DFT results

* magnesium-doped Hf0.5Zr0.5O2 in the polar Pca2_1 phase, Mg on 3.12% of cation sites with compensating V_O on 1.56% of O sites, (001) epitaxial film, biaxial strain of +2%, alloy modelled by one Zr16Hf15MgO63 SQS, spatially uniform switching via a tetragonal structure: r2SCAN+rVV10 (remark: the tetragonal structure is no minimum here, so the path may pass by others) average volume per cation in the transition-state structure 34.48 Å3, calculated energy gap (at the transition state) 4.4 eV
* hydroxylated (101) face of α-cristobalite SiO2 with 4.9 OH nm⁻² present as single silanols, band of the O-H stretch of hydrogen-bonded OH bonded to Si (2 modes per cell) at the reacting site before the step Hf-O-H* + HfCl4 → Hf-O-HfCl3* + HCl (earlier: HfCl4 binds at O-H and loses Cl as HCl, then H2O replaces the grafted group's Cl with OH, releasing HCl (three times)), 1.6 nm² surface cell: r2SCAN+rVV10 (remark: such values missed their lab check in r2SCAN+rVV10) harmonic wave number of the lowest-energy mode in the band 3330 1/cm, max. harmonic freq. in the band 3359 1/cm, harmonic vibrational wavenumber for light polarised along the surface normal 3355 1/cm, harmonic vibrational frequency (E ∥ surface) 3336 1/cm
* cerium-doped Pca2_1 HfO2 (12.5% of cation sites) with the dopants filling neighbouring cation planes perpendicular to the polar c axis successively, no external stress, supercell composition Hf28Ce4O64: PBEsol (remark: not checked against measurements) ε∞ (mean) 5.49
* amorphous In-Ga-Zn oxide (In:Ga:Zn = 1:2:1), Ga atom (bonded to 5 O; 3.40 Å from the defect) at an O vacancy (charge +2; the missing O was bonded to 1 In and 2 Ga; nearest metals In at 1.8 Å, Ga at 2.1 Å, Ga at 2.9 Å, Zn at 3.2 Å and Ga at 3.3 Å): HSE06 on r2SCAN geometries (remark: such values missed their lab check; a learned potential made the glass) C_Q(⁷¹Ga) 10.5 MHz
* 4H-CSi, F_i-Si_C pair, 4H polytype, charge +1, Cs symmetry, atom: the defect's F, with 2 Si as neighbours: r2SCAN maximum eigenvalue of the atom's 3×3 on-site Hessian block (all other atoms frozen) 45.4 eV/Å², second-largest eigenvalue of the single-atom Hessian (all other atoms frozen) 7.69 eV/Å², smallest eigenvalue of the on-site force-constant matrix with all other atoms held fixed 4.60 eV/Å²
* fluorinated monoclinic ZrO2(001), with 7.5 bridging F per nm², after adsorbing 5.6 HF per nm², removal of one surface atom as H2O(g), 1.07 nm² supercell: RPBE//r2SCAN+rVV10 (remark: not checked against measurements; a rebuilt layer, which a real surface needn't reach; an upper bound) minimum removal energy over the sites sampled, any ligands coming from the surface 0.17 eV
* Ta (space group Im-3m, cubic), randomly distributed Al_Ta substitutional defects, 6.0 defects per 100 lattice sites: PBEsol N(EF) 1.1 states/(eV atom)
* surface reaction Si3H8* + F* → SiH3SiH2SiH2* + HF* on the Ru/Si-terminated (110) surface of CsCl-type RuSi: harmonic transition-state theory on RPBE//rev-vdW-DF2 (remark: an adsorbate has partly split; a lower minimum lies just before the saddle) 200 °C forward rate constant per site at unit coverages, log10(k/s⁻¹) -1.4, 300 °C forward rate constant per site at unit coverages, log10(k/s⁻¹) 1.1, 400 °C forward rate constant per site at unit coverages, log10(k/s⁻¹) 2.8
* amorphous InGaZnO4 of low density (5.24 g/cm³), O atom (bonded to 2 In, 1 Ga and 1 Zn; 3.66 Å from the defect) at an O vacancy (charge +2; the missing O was bonded to 2 In and 1 Ga; nearest metals In at 2.4 Å, Ga at 2.5 Å, In at 2.6 Å, Ga at 3.2 Å and In at 3.4 Å): HSE06 on r2SCAN geometries (remark: such values missed their lab check; a learned potential made the glass) ¹⁷O C_Q -4.49 MHz
* diamond cubic Si (space group Fd-3m, cubic), H_i-Zn_Si pair, charge 0, spin 1/2, about C1 symmetry, nucleus: Si with 4 Si at 2.36 to 2.37 Å, 7.77 Å from the atom with the most spin: r2SCAN on HSE06 geometries (remark: probably depends on the cell's size; the isotropic part lacks core polarization) ²⁹Si isotropic hf coupling (Axx + Ayy + Azz)/3 -9.76 MHz, anisotropic ²⁹Si hyperfine constant b (A∥ = a + 2b) -3.47 MHz
* pristine Mo(110), reaction C2H5S* → C2H5* + S* at a full inhibitor layer of ethanethiol (bound by EtSH → C2H5S* + ½ H2; 5.9 per nm²), surface cell area 1.54 nm²: rev-vdW-DF2//r2SCAN+rVV10 (remark: r2SCAN+rVV10 missed its lab check on layers' densities and losses) activation barrier 0.60 eV
* gas-phase EI fragmentation pathway TaF5(C2H4) + e⁻ → [TaF5]⁺ + C2H4 + 2e⁻: r2SCAN-D4//ωB97X-D3(BJ) (remark: not checked against measurements) thermodynamic threshold (T = 0 K) 13.76 eV
* wurtzite Al0.75Sc0.25N with In on 8.33% of the cation sites, stress-free, one quasi-random Al32Sc12In4N48 cell, single domain: PBEsol (remark: the same calculation in r2SCAN+rVV10 missed its lab check) piezoelectric tensor component d33 15.9 pm/V, piezoelectric tensor component d31 -6.1 pm/V, piezoelectric tensor component d15 -3.5 pm/V, effective thin-film piezoelectric constant d33,f, clamped in plane, along c 9.30 pm/V
* the gas-phase dissociative ionization e⁻ + In(MeCp)Me2 → InMe2⁺ + MeCp + 2 e⁻: B2GP-PLYP-D3(BJ)//ωB97X-D3(BJ) (remark: not checked against measurements) thermodynamic threshold (T = 0 K) 8.41 eV
* thermal ALD of Rh on Rh(111) from Rh(CH2CHCHCH2)Cp, then O3, then H2, doses: 10 Pa for 2 s then 100 Pa for 10 s then 100 Pa for 10 s, with 5 s purges: a mean-field microkinetic model on optB88-vdW//rev-vdW-DF2 (worse than guessing on published processes) (remark: this model missed its lab check; the precursor already loosens a ligand as it lands; the model has no sink for the precursor's carbon, so any that stays limits growth; no sign that the precursor is stable) upper edge of the ALD window within the scanned range of 50 to 400 °C 400 °C
* monoclinic HfO2(001) with a bridging hydroxyl coverage of 7.6 OH/nm², reaction O-H* + Ti(OiPr)4 → O-Ti(OiPr)3* + iPrOH (first ligand exchange), 1.06 nm² supercell: r2SCAN+rVV10 (remark: not checked against measurements) adsorption energy prior to reaction, negative for binding -2.52 eV, energy of reaction between isolated reactants and isolated products -2.06 eV, E_rxn at the most stable site found (separated products vs. separated reactants) -2.43 eV, ΔE_rxn from the separated reactants to the adsorbed products, prior to desorption -2.72 eV, desorption energy E_des (gaseous product) 0.67 eV
* β-N4Si3, nitrogen monovacancy (V_N), N Wyckoff site 6h, +1 charge state, without phonon-carrier scattering, isotropic average: PBEsol (partly with r2SCAN force constants) + T-matrix and Boltzmann transport (remark: the same calculation in r2SCAN missed its lab check on dopants that give free carriers; the defect's scattering is probably a little low; this method makes the pure crystal's conductivity far too high; a defect's relative effect may be much too large; a lower structure may have been missed; this charge state may not be the stable one) critical defect concentration for a 10% drop in κL at 300 K 4.5e+18 per cm³, critical defect concentration for a 50% drop in κL at 300 K 6.7e+19 per cm³
* manganese at the coincidence-lattice interface of molybdenum (110) with the oxygen-terminated (0001) face of α-quartz SiO2, ground-state solute site, one solute per 1.19 nm² of interface, lattice-matched at 17:6 surface cells with a 4.7° twist, SiO2 strained by -0.9% and -4.3%: r2SCAN (remark: an idealized interface, with no sites tried inside the SiO2; the partner has distorted) distance from the Mn solute to the nearest O atom 2.02 Å, distance from the Mn solute to the nearest Mo atom 2.65 Å, Bader charge of the Mn solute 0.54 e, Hirshfeld-projected local moment on the Mn impurity atom 3.65 Bohr magnetons, V_Vor(Mn solute) 15.2 Å3
* amorphous In-Ga-Zn oxide (In:Ga:Zn = 10:1:1), In atom (with a share of the trapped electrons; neighbours O at 2.08, 2.17, 2.19 and 2.20 Å; nearest metal In at 2.92 Å; 2.45 Å from the defect) at an O vacancy holding one H (charge -1; as H on metal; the missing O was bonded to 4 In; nearest metals In at 2.2 Å, In at 2.4 Å, In at 2.5 Å, In at 2.6 Å and In at 2.6 Å): HSE06 ΔSCF on r2SCAN geometries (remark: not checked against measurements; a learned potential made the glass; it may ionize in a larger cell; metals trap two of the electrons, and in HSE06 such forms are almost never as stable as charge +1; without the cell's charged background, about 0.2 eV higher per unit of positive charge) In 3d binding energy relative to the average for indium in the defect-free film -0.32 eV
* amorphous In-Ga-Zn oxide (In:Ga:Zn = 4:2:3), O atom (bonded to 4 Zn; 3.81 Å from the defect) at an O vacancy (charge +2; the missing O was bonded to 1 In, 1 Ga and 2 Zn; nearest metals Zn at 2.3 Å, Zn at 2.3 Å, Ga at 2.9 Å, Ga at 3.2 Å and In at 3.7 Å): LAK on r2SCAN geometries (remark: such values missed their lab check; a learned potential made the glass; includes a lasting rearrangement of the glass) ¹⁷O C_Q 1.36 MHz
* an isolated pair of neutral B and Lu atoms, lowest electronic state found, relative to the separate atoms: scalar-relativistic r2SCAN (remark: not checked against measurements) E_int at R = 0.15 Å 10521.4 eV, E_int at R = 0.2 Å 5797.7 eV, E_int at R = 0.25 Å 3507.5 eV, E_int at R = 0.3 Å 2278.2 eV, E_int at R = 0.35 Å 1544.2 eV, E_int at R = 0.4 Å 1072.6 eV
* TiO2 (anatase, 8 f.u.) with Al on 1 of the Ti sites and 1 H in interstitial positions, stress-free P1 structure, lowest-energy arrangement identified, parent anatase axes, a ≤ b: LDA (remark: the same calculation in r2SCAN+rVV10 missed its lab check) soft-mode wavenumber along a 205 1/cm, soft-mode frequency along the b axis 251 1/cm, c-axis soft-mode frequency 351 1/cm, fractional soft-mode contribution to ε_ion along a 0.11, proportion of the ionic dielectric response along b arising from the soft phonon 0.17, soft-mode fraction of the ionic dielectric constant along c 0.17
* antipolar orthorhombic (Pbca) Hf0.5Zr0.5O2 with Ge on 6.25% of the cation sites, clamped to the polar phase's (111) plane at +1% biaxial strain, in its own lowest orientation, one quasi-random Hf15Zr15Ge2O64 cell: PBEsol (remark: not checked against measurements) energy referenced to the polar Pca21 film 23.4 meV per formula unit
* amorphous Al2O3 with 7.2 F per nm², reaction F* + aniline → NHPh* + HF, 1.11 nm² cell: optB88-vdW//r2SCAN+rVV10 (remark: not checked against measurements; one patch of a glass that a learned potential made; the slab has a lower form) energy of the adsorbed products relative to the separated reactants 0.17 eV, ΔE, separated reactants → separated products 0.57 eV, desorption energy E_des of the gas-phase product 0.40 eV
* Ge(110) covered with hydrogen except at the reacting site, band of the wag of SiH2 bonded to C and Ge (mixed with the rock of CH3 bonded to Si; Si-C stretch of CH3 bonded to Si; one mode per cell) at the reacting site after the step SiH3CH3(g) → SiH2CH3* + H* (at two bonded surface atoms (bare Ge and bare Ge)), 1.4 nm² surface cell: r2SCAN+rVV10 (remark: not checked against measurements; this method's intensities are noisy on Si and Ge, and weak ones by twofold or more; the product may have lower forms) absolute IR intensity A per cell (E-field perpendicular to the surface) 9.0 km/mol
* single gas-phase pair of neutral N and Te atoms, vs. Ecm, classical scattering on the repulsive part of V(r), lowest state found: scalar-relativistic Hartree-Fock (remark: not checked against measurements) diffusion cross-section Q⁽¹⁾ at E = 100 eV 3.17 Å², diffusion cross-section Q⁽¹⁾ at E = 300 eV 1.80 Å², diffusion cross-section Q⁽¹⁾ at E = 1000 eV 0.862 Å², diffusion cross-section Q⁽¹⁾ at E = 3000 eV 0.381 Å²
* dissociative electron capture by CF3CH2OH in the gas phase giving CF3CH2 + OH⁻, parent molecule: 2,2,2-trifluoroethanol: r2SCAN-D4//ωB97X-D3(BJ) (remark: not checked against measurements) thermodynamic threshold (T = 0 K) 2.13 eV
* GaN (space group P63mc), inclusion of four cubically stacked layers on (0001), both faces together: LDA on r2SCAN geometries (remark: not checked against measurements) fault energy per unit area 83.6 mJ/m²
* w-AlN:Lu with Lu at 16.7% of cation sites, no applied stress, one SQS realization with cell contents Al40Lu8N48, uniformly poled (one domain): LDA (remark: not checked against measurements) C11 329 GPa, C12 146 GPa, C13 128 GPa, C33 277 GPa, C44 99 GPa
* zinc blende SeZn (space group F-43m, cubic), N_i center: r2SCAN (remark: the spin is unsure; a lower state may be missing) number of unpaired spins in charge state +1 2, number of unpaired spins in charge state 0 1, number of unpaired spins in charge state -1 0.0, m_loc(N), q = +1, PAW-sphere projection 0.65 Bohr magnetons, m_loc(N), q = 0, PAW-sphere projection 0.51 Bohr magnetons
* reaction Hhfac* → hfac* + H* on Ru(0001), Hhfac: hexafluoroacetylacetone (enol), hfac: hexafluoroacetylacetonate: rev-vdW-DF2 O-H separation at the saddle point for the dissociating bond 1.34 Å, rigid-slab imaginary frequency at the first-order saddle point, given as a positive number 1292 1/cm, net atomic Bader charges summed over the adsorbate in the transition state -1.23 e, zero-point energy correction to the forward activation energy -0.19 eV
* gaseous Al(OiPr)3, name: triisopropoxoaluminium: B2GP-PLYP-D3(BJ)//ωB97X-D3(BJ) (remark: not checked against measurements) first vertical ionization energy 10.03 eV, ionization energy (adiabatic) 9.21 eV, adiabatic electron affinity 0.09 eV, anion vertical detachment energy 1.45 eV